Calculated properties

water-solvated [Co(C4H2O4)(H2O)5] complex, octahedral, quartet, ligand bound by 1 carboxyl O; ligand, in any protonation state: maleate by B3LYP-D4/C-PCM with 12 explicit outer waters -> mean bond length from Co to the ligand's carboxyl O 2.097 Å, mean bond length from Co to water 2.136 Å, number of hydrogen bonds donated to the outer waters 7, number of hydrogen bonds accepted from the outer waters 8